Computed values

| Crystal | Case | Functional | Remark | ΔEB(Zn 1s, initial state) with respect to the pristine-film Zn average [eV] | Zn 1s binding energy shift in the initial-state approximation, relative to the same atom without the defect [eV] |
|---|---|---|---|---|---|
| InGaZnO4 in the amorphous phase | Zn atom (bonded to 4 O; 2.83 Å from the defect) at an O vacancy (charge 0; the missing O was bonded to 1 In and 3 Zn; nearest metals Zn at 1.6 Å, In at 1.7 Å, Zn at 1.8 Å, Zn at 2.8 Å and Zn at 3.3 Å) | r2SCAN | not checked against measurements; a learned potential made the glass; includes a lasting rearrangement of the glass; with the core hole its sign may differ | 0.11 | -0.01 |